formula; symmetry; system; functional; remark; result
layered MoLiO2; R-3m; at 6 GPa; HSE12s; -; "average DOS within approximately ±0.2 eV of the Fermi level 0.183 states/eV per atom; mean carrier speed at the Fermi energy 8.303 10⁵ m/s"
ordered Mg0.5Zn0.5S0.5Se0.5; R3m; at 1.5 GPa; GGA-PBEsol; without LO-TO splitting; highest-frequency Γ mode without LO–TO splitting 392 1/cm
NbRhIr2; P4/mmm; -; GGA-PBEsol; without LO-TO splitting; highest-frequency Γ mode without LO–TO splitting 206 1/cm
ordered Ba1.5Sr0.5CdS3; Cm; -; PET-OMat-S (machine-learned potential); without LO-TO splitting; highest-frequency Γ mode without LO–TO splitting 259 1/cm
MnTa2; P21/m; -; HISS; -; average DOS within approximately ±0.2 eV of the Fermi level 0.600 states/eV per atom
HgZn3Te4; P3m1; -; r²SCAN; doubtful: two programs disagree under PBEsol; "κl,avg (300 K) 2.701 W m-1 K-1; in-plane (⊥ c) lattice thermal conductivity at 300 K 3.299 W m-1 K-1; c-axis component of the lattice thermal conductivity tensor at 300 K 1.504 W m-1 K-1; directionally averaged lattice thermal conductivity at 300 K without isotope scattering 2.761 W m-1 K-1"
Nb3ZrC4; Cmmm; -; GGA-PBEsol; -; V/N 11.4 A^3/atom
ZnSiN2; R-3m; -; PET-OMat-S (machine-learned potential); -; V/N 8.8 A^3/atom